Calculated properties

Cu (Fm-3m), cleavage through a sheet of Al on Cu sites in the (111) plane, 18.09 Al per nm² or 1 per primitive cell of the plane, neutral cell, cut between atomic planes 2.06 Å apart by DFT (r2SCAN) -> cleavage stress σ at an opening of 0.25 Å (unrelaxed) 17.9 GPa, cleavage stress σ at an opening of 0.45 Å (unrelaxed) 20.8 GPa, cleavage stress σ at an opening of 0.65 Å (unrelaxed) 18.9 GPa, cleavage stress σ at an opening of 0.9 Å (unrelaxed) 14.1 GPa, cleavage stress σ at an opening of 1.4 Å (unrelaxed) 6.74 GPa, cleavage stress σ at an opening of 2.2 Å (unrelaxed) 2.51 GPa